Simulation summary

compound & symmetry & system & method & remark & result & experiment \\
\hline
RuPtAl₂ & Fm3̄m & Ga_Al, 25% Ga & LDA & - & mean density of states in a window of roughly ±0.4 eV centred on E_F 0.383 states/eV per atom & - \\
K2PtCl6-type Rb₂WCl₆(111) & - & 17.0 Å film & PBEsol & - & mean density of states in a window of roughly ±0.2 eV centred on E_F 1.204 states/eV per atom & - \\
HfZrO₄ & I4₁/a & v_Hf×, 24-atom cell & r²SCAN+rVV10 & - & total magnetic moment per cell 4 Bohr magnetons; maximum local spin moment 0.745 Bohr magnetons & - \\
zinc blende AlSb(110) & - & 6.6 Å film & PBE & - & E_vac − E_CBM 4.86 eV & electron affinity 3.6 eV (single crystal, (110) face, 300 K) \\
CV₂ & P3̄m1 & Va_C×, 27-atom cell & PBEsol & - & mean density of states in a window of roughly ±0.4 eV centred on E_F 0.743 states/eV per atom & - \\
In₃GaAs₄ & R3m & Te_As (site 4 of 4), 1 in 16 & PBEsol & doubtful & substitution energy 0.32 eV & - \\
CsK₂RbI₂Br₂ & I4̄m2 & - & PBEsol & - & calculated widest gap in the density of states around E_F 3.932 eV; calculated electronic gap between occupied and empty levels 3.932 eV & - \\
NaPt₃B & P6/mmm & Hᵢ×, 30-atom cell, from the pure elements & PBEsol & - & E_f -0.04 eV & - \\
InGa₅Se₄S₂ & Cm & free-standing 2D crystal, 2 layers & PET-OMat-S+D3(BJ) (machine-learned potential) & - & cleavage energy 0.31 J/m^2 & - \\
Na₂HCl(112̄0) & R3̄m & 5.6 Å film & PBEsol & - & ionisation energy 4.56 eV & - \\
Mg₃ZnO₄ & P4/mmm & - & LDA & doubtful: it includes the strain energy of another functional's geometry & ΔE_f -2.75 eV/atom & - \\
Hf2Sn2PtSe10 & P3m1 & Cl substituting for Se (site 3 of 10), 10% Cl & rev-vdW-DF2 & - & lattice parameter a 3.793 Å; average distance from the impurity site to the 3 nearest atoms 2.860 Å; change in cell volume per atom 0.357 % & - \\
monoclinic GeP & C2/m & free-standing 2D crystal, 2 layers & rev-vdW-DF2 & - & average electron effective mass 0.32 m_e & - \\
Si₂CGe & P4̄m2 & Al_Si (next to 4 C), 6.25% Al & r2SCAN & - & mean density of states in a window of roughly ±0.4 eV centred on E_F 0.099 states/eV per atom & - \\
In₃Ga₃B₂N₈ & Cm & - & GFN1-xTB (tight binding) & - & mean atomic volume 13.1 Å³ per atom & - \\
Ga₂SeS & - & free-standing 2D crystal & PBE & doubtful & hole conductivity effective mass (directional harmonic mean) 2.768 m_e & - \\
SiO₂ & Imma & v_O× (site 2 of 3), 36-atom cell, O-rich & r2SCAN & doubtful: it includes the strain energy of another functional's geometry & E_f 6.14 eV & - \\
Zr₃GeO₈ & I4̄2m & v_Zr× (4-fold site), 24-atom cell & PBEsol & - & average outward breathing displacement of the defect's nearest neighbours 0.064 Å; largest host-atom relaxation distance 0.260 Å & - \\
PtNiGeSi & Pmc2₁ & - & PBE & - & mean atomic volume 14.6 Å³ per atom & - \\
W₂GeSi₃ & Cmmm & - & PBEsol & - & bulk modulus K 223 GPa & - \\
VSe(112̄0) & P6₃/mmc & 7.3 Å film & r²SCAN+rVV10 & not the ground state & mean density of states in a window of roughly ±0.4 eV centred on E_F 0.656 states/eV per atom; spin polarization around the Fermi energy 51.04 %; maximum local spin moment 2.527 Bohr magnetons & - \\
Bi₇AsSe₄ & P3m1 & As_Bi× (site 2 of 7), 36-atom cell, from the pure elements & PET-OMAD-S (machine-learned potential) & - & E_f 0.20 eV & - \\
NiB & Cmcm & (001) surface, 4.5 Å film & PBE & - & mean density of states in a window of roughly ±0.2 eV centred on E_F 0.297 states/eV per atom & - \\
Ta₂AsP & Imm2 & - & PBE & - & bulk modulus K 190 GPa & - \\
TaNbS8 & P422 & - & optB88-vdW & doubtful & mean density of states in a window of roughly ±0.4 eV centred on E_F 0.242 states/eV per atom & - \\
ZrSnS₄ & P2/m & free-standing 2D crystal, 2 layers & B3LYP & - & calculated band gap 1.44 eV & - \\
Zn₄Sn₃GeO₁₂ & Cm & - & PBEsol & doubtful: it includes the strain energy of another functional's geometry & E_mix (ref. ZnGeO₃ and ZnSnO₃, both Ibam) 1.699 meV/atom & - \\
Cd₂SSe(112̄0) & P3m1 & 4.2 Å film & PBEsol & - & calculated smallest direct gap 2.265 eV & - \\
FeCoPtNi9 & P3m1 & - & PBE & - & mean atomic volume 11.4 Å³ per atom & - \\
HfSnO₄ & - & (010)-oriented film, about 7 Å thick ({100} on the underlying tetragonal axes) & PW91 & - & ionisation energy 7.75 eV & - \\
Mg₃Zn₅S₈ & Pm & v_Zn× (site 5 of 5), 32-atom cell, from the pure elements & r2SCAN & - & E_f 4.62 eV & - \\
TiTaSi₄ & C2 & Sn_Si (site 1 of 4), 1 in 20 & PBEsol & - & lattice parameter a 3.547 Å; lattice constant b 13.71 Å; cell length c 3.603 Å; average distance from the impurity site to the 6 nearest atoms 2.656 Å; change in cell volume per atom 2.359 % & - \\